Crystal & Case & Method & Remark & Result \\
\hline
α-phase Ga$_{2}$O$_{3}$ (space group R-3c) with 2.08% of the O atoms replaced by H (1.3×10²¹ cm⁻³) & periodic neutral impurities, r2SCAN lattice of the undoped host, spin-orbit coupling neglected & HSE06 on r²SCAN geometries & this method missed its lab check; the Fermi level is uncertain & Fermi energy E$_{F}$ above the valence-band maximum (VBM) 5.665 eV \\
InGaZnO4 (R3m) with Sb on 11.1% of the Zn sites (1.4×10²¹ cm⁻³) & crystal with Ga and Zn in separate layers, periodic array of neutral dopants, at the undoped r2SCAN lattice, site symmetry m, no spin-orbit coupling & r²SCAN & the same calculation in HSE06 missed its lab check; another form is close in energy, and other methods may prefer it & Fermi energy E$_{F}$ above the valence-band maximum (VBM) 3.320 eV; shift of the absorption edge to higher energy 1.584 eV; electron optical mass 0.517 mₑ; Drude plasma frequency 1.91 eV \\
selenium-doped GaAlAs$_{2}$ (P-4m2) containing 6.8×10²⁰ cm⁻³ of substitutional Se_As (3.12% of that sublattice) & periodically doped ordered alloy, neutral impurities, r2SCAN cell parameters from before doping, excluding SOC & r²SCAN & the same calculation in HSE06 missed its lab check; the sampled k-points may miss some valleys & Fermi energy E$_{F}$ above the valence-band maximum (VBM) 1.898 eV; shift of the absorption edge to higher energy 0.383 eV; electron optical mass 0.326 mₑ; Drude plasma frequency 1.70 eV \\